DFT results

formula	symmetry	system	functional	theoretical energy band gap [eV]
In3Ga2P3As2	Imm2	-	HSE06 hybrid DFT	1.22
Bi3SbTe6	R3m	+2% biaxial strain in the (0001) plane	r2SCAN meta-GGA	0.25